Simulation summary

ZnCs2Ge3S8 (P2_1/c) by r2SCAN0 (remark: it relaxed far from the starting structure) => ΔH_f -0.9 eV per atom
beta-Ga2O3 by BEEF-vdW, with its ensemble's spread => ΔH_f -1.8 eV per atom; vs experimental value: formation enthalpy = -1089 kJ/mol (298.15 K)
VMg2BiO6 (Pnma) by r2SCAN0 => ΔH_f -2.5 eV per atom
α-CoI2 (P-3m1) by PBE+D3 => ΔH_f 0.0 eV per atom; vs experimental value: formation enthalpy = -89 kJ/mol (CdI2 type)
KB6 (Pm-3m) by MS2 => ΔH_f 0.0 eV per atom
Sn3HgCs2S8 (P2_12_12_1) by vdW-DF3-opt2 => ΔH_f -0.7 eV per atom
Nb2Rb3AsSe11 (Cc) by PBE+D3 => ΔH_f -0.7 eV per atom
Cr2(SO4)3 (R-3) by DFT (r2SCAN) => ΔH_f -1.7 eV per atom; vs experimental value: formation enthalpy = -695.7 kcal/mol (298 K)